Simulation summary

scheelite scandium orthovanadate, ε_biax = -2% in the (110) plane; DFT-r2SCAN; lowest optical phonon at the zone centre (negative if imaginary): 170.6 cm⁻¹; mean electronic relative permittivity: 5.632; long-wavelength refractive index (mean over directions): 2.373